cubic Mg-Sc-Zn compound Mg₂ScZn in F-43m, no. 216, neutral scandium vacancy, 32-atom cell, from the pure elements by SevenNet-l3i5 (machine-learned potential) → energy of formation 0.01 eV
orthorhombic Os-Ga compound OsGa₂ in Fddd, no. 70, neutral gallium antisite on the osmium site, 36-atom cell, Ga-rich by PET-OMAD-S (machine-learned potential) → energy of formation 1.58 eV
monoclinic In₂B₃N₅ in Cm, no. 8, neutral nitrogen vacancy (site 5 of 5), 30-atom cell, from the pure elements by DFT-LDA (remark: doubtful: it includes the strain energy of another functional's geometry) → energy of formation 5.40 eV
K3WS4 in I-43m, neutral W vacancy, 32-atom cell, from the pure elements by r²SCAN-L (remark: doubtful: it includes the strain energy of another functional's geometry) → energy of formation 4.11 eV
tetragonal Mg-La-Sc compound Mg₄La₃Sc in P4/mmm, no. 123, neutral lanthanum antisite on the magnesium site (9-fold site), 32-atom cell, from the pure elements by r2SCAN meta-GGA → energy of formation 0.51 eV
monoclinic Si₅C in P2/m, no. 10, neutral carbon vacancy, 24-atom cell, C-rich by PET-OMat-S (machine-learned potential) → energy of formation 0.29 eV
hexagonal Mg-Ni-In compound Mg₂Ni₃In₃ in P6₃/mcm, no. 193, neutral nickel antisite on the magnesium site, 32-atom cell, from the pure elements by MACE-MPA-0 (machine-learned potential) → energy of formation 0.22 eV
orthorhombic MgFeCr₄O₈ (magnesium iron chromium oxide) in Imm2, no. 44, neutral oxygen vacancy (site 2 of 4), 28-atom cell, from the pure elements by r2SCAN meta-GGA (remark: doubtful: it includes the strain energy of another functional's geometry) → energy of formation 5.16 eV
hexagonal Sr₃Ca₂Sb₃ (strontium calcium antimonide) in P6₃/mcm, no. 193, neutral strontium antisite on the calcium site, 32-atom cell, from the pure elements by r2SCAN meta-GGA → energy of formation -0.08 eV
ScNi2Zn in P4/mmm, neutral Zn-on-Ni antisite, 32-atom cell, from the pure elements by OFR2 (remark: doubtful: it includes the strain energy of another functional's geometry) → energy of formation 0.53 eV
tetragonal Au-Cu-Al compound Au₅Cu₄Al in P4/mmm, no. 123, neutral copper vacancy (next to 8 Au and 6 Cu), 40-atom cell, from the pure elements by r2SCAN meta-GGA → energy of formation 0.52 eV
rhombohedral ordered Hf₀.₆Zr₀.₂Ti₀.₂N in R3m, no. 160, neutral nitrogen vacancy (site 2 of 5), 40-atom cell, from the pure elements by r²SCAN+SOC (remark: doubtful: it includes the strain energy of another functional's geometry) → energy of formation 3.53 eV